Calculated properties

According to hybrid DFT (HSE06), As on Ge's site next to a vacancy of O in rutile GeO2 in P42/mnm (charge 0, spin 1/2, about Cs symmetry, nucleus: O with 2 Ge at 1.82 to 1.86 Å and 1 As at 1.99 Å, 4.59 Å from the atom with the most spin) (remark: this charge is never the stable one) has an isotropic ¹⁷O hyperfine coupling a of -36.6 MHz, an axial ¹⁷O hyperfine coupling b (A∥ = a + 2b) of -6.72 MHz, a quadrupole coupling eQVzz/h of ¹⁷O of 7.24 MHz, a field-gradient asymmetry η of 0.42, a net spin on the atom (in its Voronoi cell) of 0.040 electrons and a net s spin on the atom (in its PAW sphere) of 0.004 electrons. According to hybrid DFT (HSE06), La on Zr's site next to a vacancy of O in monoclinic ZrO2 in P21/c (charge +2, spin 1/2, on the O site with 3 Zr at a mean 2.09 Å, about C1 symmetry, nucleus: O with 3 Zr at 2.15 to 2.62 Å and 1 O at 2.43 Å, with the most spin) has an isotropic ¹⁷O hyperfine coupling a of -48.7 MHz, an axial ¹⁷O hyperfine coupling b (A∥ = a + 2b) of -116 MHz, a quadrupole coupling eQVzz/h of ¹⁷O of -12.4 MHz, a field-gradient asymmetry η of 0.11, a net spin on the atom (in its Voronoi cell) of 0.768 electrons and a net s spin on the atom (in its PAW sphere) of 0.012 electrons. According to DD-PBE0 on HSE06 geometries, the Ti_Hf defect in hafnon (HfSiO4) (charge -2, spin 1, about Cs symmetry, nucleus: O with 1 Si at 1.60 Å, 1 Hf at 2.12 Å and 1 Ti at 2.12 Å, 2.12 Å from the atom with the most spin) has an isotropic ¹⁷O hyperfine coupling a of 5.18 MHz, an axial ¹⁷O hyperfine coupling b (A∥ = a + 2b) of -0.13 MHz, a quadrupole coupling eQVzz/h of ¹⁷O of -2.72 MHz and a net spin on the atom (in its Voronoi cell) of 0.042 electrons. At the PBEsol on HSE06 geometries level, the Ta_Hf–C_O complex in m-HfO2 (charge -2, spin 1/2, on the O site with 4 Hf at a mean 2.20 Å, about C1 symmetry, nucleus: O with 3 Hf at 2.13 to 2.24 Å and 1 Ta at 2.20 Å, 2.2 Å from the atom with the most spin) shows an isotropic ¹⁷O hyperfine coupling a of 0.57 MHz, an axial ¹⁷O hyperfine coupling b (A∥ = a + 2b) of -4.34 MHz, a quadrupole coupling eQVzz/h of ¹⁷O of -1.20 MHz and a net spin on the atom (in its Voronoi cell) of 0.046 electrons. At the DD-PBE0 on HSE06 geometries level, the Ti_Mg defect in rock-salt MgO (charge +1, spin 1/2, about D4h symmetry, nucleus: O with 6 Mg at 2.08 to 2.11 Å, 4.7 Å from the atom with the most spin, mean of 8 alike) shows an isotropic ¹⁷O hyperfine coupling a of -0.37 MHz, an axial ¹⁷O hyperfine coupling b (A∥ = a + 2b) of -0.17 MHz, a quadrupole coupling eQVzz/h of ¹⁷O of -0.04 MHz and a net spin on the atom (in its Voronoi cell) of 0.000 electrons. According to PBEsol on HSE06 geometries, the H_i–N_O complex in theta-Al2O3 (charge +1, spin 1/2, on the O site with 3 Al at a mean 1.79 Å, about C1 symmetry, nucleus: O with 3 Al at 1.75 to 1.89 Å, 2.6 Å from the atom with the most spin) (remark: this charge is never the stable one) has an isotropic ¹⁷O hyperfine coupling a of -18.8 MHz, an axial ¹⁷O hyperfine coupling b (A∥ = a + 2b) of -13.0 MHz, a quadrupole coupling eQVzz/h of ¹⁷O of 2.54 MHz and a net spin on the atom (in its Voronoi cell) of 0.079 electrons. According to PBEsol on HSE06 geometries, Y on Hf's site next to a vacancy of O in HfZrO4 in Pc (polar orthorhombic phase, Hf and Zr in alternate (001) planes, charge 0, spin 1/2, on the O site with 2 Hf and 1 Zr at a mean 2.11 Å, about C1 symmetry, nucleus: O with 2 Zr at 2.08 to 2.19 Å, 1 Hf at 2.10 Å and 1 Y at 3.02 Å, 4.75 Å from the atom with the most spin) has an isotropic ¹⁷O hyperfine coupling a of -8.35 MHz, an axial ¹⁷O hyperfine coupling b (A∥ = a + 2b) of -2.68 MHz, a quadrupole coupling eQVzz/h of ¹⁷O of -1.22 MHz and a net spin on the atom (in its Voronoi cell) of 0.039 electrons. At the DD-PBE0 on HSE06 geometries level, the La_Zr defect in zircon (ZrSiO4) (charge 0, spin 1/2, about C1 symmetry, nucleus: O with 1 Si at 1.64 Å and 2 Zr at 2.14 to 2.28 Å, 2.72 Å from the atom with the most spin) (remark: the defect's images may have set the spin's place) shows an isotropic ¹⁷O hyperfine coupling a of -5.11 MHz, an axial ¹⁷O hyperfine coupling b (A∥ = a + 2b) of -2.16 MHz, a quadrupole coupling eQVzz/h of ¹⁷O of 3.19 MHz and a net spin on the atom (in its Voronoi cell) of 0.011 electrons. According to DD-PBE0 on HSE06 geometries, Ga on Sn's site next to a vacancy of O in rutile SnO2 in P42/mnm (charge +2, spin 1/2, about Cs symmetry, nucleus: O with 1 Ga at 2.19 Å and 2 Sn at 2.20 to 2.21 Å, with the most spin) has an isotropic ¹⁷O hyperfine coupling a of -52.9 MHz, an axial ¹⁷O hyperfine coupling b (A∥ = a + 2b) of -132 MHz, a quadrupole coupling eQVzz/h of ¹⁷O of -13.2 MHz and a net spin on the atom (in its Voronoi cell) of 0.903 electrons. According to hybrid DFT (HSE06), the S_O–Al_Si complex in low quartz (SiO2) (charge +2, spin 1/2, about C1 symmetry, nucleus: O with 2 Si at 1.59 to 1.64 Å, 3.9 Å from the atom with the most spin) has an isotropic ¹⁷O hyperfine coupling a of -3.28 MHz, an axial ¹⁷O hyperfine coupling b (A∥ = a + 2b) of -0.70 MHz, a quadrupole coupling eQVzz/h of ¹⁷O of -5.70 MHz, a field-gradient asymmetry η of 0.21, a net spin on the atom (in its Voronoi cell) of 0.003 electrons and a net p spin on the atom (in its PAW sphere) of 0.003 electrons. At the DD-PBE0 on HSE06 geometries level, the V_O–Si_Y complex in cubic Y2O3 (charge +2, spin 1/2, on the Y site with 6 O at a mean 2.28 Å, about C1 symmetry, nucleus: O with 1 Si at 1.68 Å and 3 Y at 2.51 to 2.80 Å, 4.21 Å from the atom with the most spin) shows an isotropic ¹⁷O hyperfine coupling a of -11.5 MHz, an axial ¹⁷O hyperfine coupling b (A∥ = a + 2b) of -1.76 MHz, a quadrupole coupling eQVzz/h of ¹⁷O of -4.12 MHz and a net spin on the atom (in its Voronoi cell) of 0.030 electrons. According to PBEsol on HSE06 geometries, the Zr_Al–O_N complex in wurtzite AlN in P63mc (charge -1, spin 1/2, about Cs symmetry, nucleus: O with 3 Al at 1.78 to 1.96 Å and 1 Zr at 2.11 Å, part of the defect, 2.11 Å from the atom with the most spin) has an isotropic ¹⁷O hyperfine coupling a of 4.06 MHz, an axial ¹⁷O hyperfine coupling b (A∥ = a + 2b) of -1.38 MHz and a net spin on the atom (in its Voronoi cell) of 0.012 electrons. At the PBEsol on HSE06 geometries level, the Si_In–Mg_In complex in bixbyite In2O3 in Ia-3 (charge +1, spin 1/2, on the In site with 6 O at a mean 2.18 Å and the In site with 6 O at a mean 2.19 Å, about C1 symmetry, nucleus: O with 4 In at 2.13 to 2.23 Å, 2.67 Å from the atom with the most spin) (remark: a lower, rearranged state exists) shows an isotropic ¹⁷O hyperfine coupling a of -1.61 MHz, an axial ¹⁷O hyperfine coupling b (A∥ = a + 2b) of -12.2 MHz, a quadrupole coupling eQVzz/h of ¹⁷O of 0.00 MHz and a net spin on the atom (in its Voronoi cell) of 0.073 electrons. According to r²SCAN on HSE06 geometries, the Zn_Ti defect in rutile TiO2 (charge -1, spin 1/2, about Cs symmetry, nucleus: O with 3 Ti at 1.91 to 2.04 Å, 2.77 Å from the atom with the most spin, mean of 2 alike) (remark: this charge is never the stable one; in a test radical the isotropic part was over 25% off the all-electron value) has an isotropic ¹⁷O hyperfine coupling a of -4.26 MHz and an axial ¹⁷O hyperfine coupling b (A∥ = a + 2b) of -4.30 MHz. At the DD-PBE0 on HSE06 geometries level, S on O's site in β-Ga2O3 in C2/m (charge +1, spin 1/2, on the O site with 3 Ga at a mean 1.91 Å, about C1 symmetry, nucleus: O with 3 Ga at 1.85 to 1.92 Å, 3.24 Å from the atom with the most spin) (remark: this charge is never the stable one) shows an isotropic ¹⁷O hyperfine coupling a of -11.0 MHz, an axial ¹⁷O hyperfine coupling b (A∥ = a + 2b) of -4.76 MHz, a quadrupole coupling eQVzz/h of ¹⁷O of 6.91 MHz and a net spin on the atom (in its Voronoi cell) of 0.029 electrons.